Computed values

| formula | symmetry | case | theory | remark | result |
|---|---|---|---|---|---|
| Al3Sc | Pm-3m, cubic | Ti impurity, rich limits set by the pure elements or spontaneous vacancies, ignoring other compounds | optB86b-vdW on r²SCAN geometries | the same calculation in r2SCAN missed its lab check; this route is in doubt | equilibrium activation energy Q for diffusion via Al vacancies in the Al-rich limit, measured from its lowest-energy site 4.74 eV; Q (V_Al mechanism, equilibrium, Sc-rich, from the most stable site) 1.90 eV |
| CuAl2 | I4/mcm, tetragonal | Ge impurity, rich limits set by the pure elements or spontaneous vacancies, ignoring other compounds | optB86b-vdW on r²SCAN geometries | the same calculation in r2SCAN missed its lab check | Q (V_Al mechanism, equilibrium, Cu-rich, from the most stable site) 1.66 eV; equilibrium activation energy Q for diffusion via Al vacancies in the Al-rich limit, measured from its lowest-energy site 1.90 eV |
| TiAl3 | I4/mmm, tetragonal | Au impurity, rich limits set by the pure elements or spontaneous vacancies, ignoring other compounds | RPBE on r²SCAN geometries | the same calculation in r2SCAN missed its lab check; this route is in doubt | Q (V_Al mechanism, equilibrium, Ti-rich, from the most stable site) 2.68 eV; equilibrium activation energy Q for diffusion via Al vacancies in the Al-rich limit, measured from its lowest-energy site 3.37 eV |
| NiAl | Pm-3m, cubic | Pt impurity, rich limits set by the pure elements or spontaneous vacancies, ignoring other compounds | RPBE on r²SCAN geometries | the same calculation in r2SCAN missed its lab check; this route is in doubt | Q (V_Al mechanism, equilibrium, Ni-rich, from the most stable site) 2.49 eV; equilibrium activation energy Q for diffusion via Al vacancies in the Al-rich limit, measured from its lowest-energy site 5.51 eV |